First-principles data

Q: What does r2SCAN+rVV10 give for AlPd3 (R-3m)?
A: The theoretical band gap is 0.00 eV.

Task: estimate the DFT-HSE06 result for NbRuSi (P-6m2) (+3% biaxial strain in the (10-10) plane).
Answer: theoretical band gap 0.00 eV
Experimentally, unstrained NbRuSi (TiFeSi type, oI36, Ima2) has a band gap of 0 eV (a metal, no gap).

Q: What does HISS give for tetragonal O3W (P4/ncc) (+2% (001) biaxial strain)?
A: The theoretical band gap is 2.34 eV.
Measurements on unstrained O3W (phase not stated) find a band gap of 2.8 eV (orthorhombic).

Task: estimate the DFT-r2SCAN result for AuSbSn (P3m1) (at p = 6 GPa).
Answer: theoretical band gap 0.00 eV

Q: What does DFT-HSE06 give for NbSi4V2W (Pmm2) (at the lattice parameters of NbWTi2Si4)?
A: The theoretical band gap is 0.00 eV.

Task: estimate the DFT-HSE06 result for F3KLi2 (I4/mmm).
Answer: theoretical band gap 9.12 eV

Q: What does DFT-r2SCAN give for GaIn3S4Te2 (Cm) (remark: doubtful: the gap is so narrow that the bands may be crossed or inverted)?
A: The theoretical band gap is 0.02 eV.

Task: estimate the r2SCANh result for β-cristobalite O2Si (I-42d).
Answer: theoretical band gap 7.43 eV
Experiment gives O2Si (phase not stated) a band gap of 9.1 eV (298 K).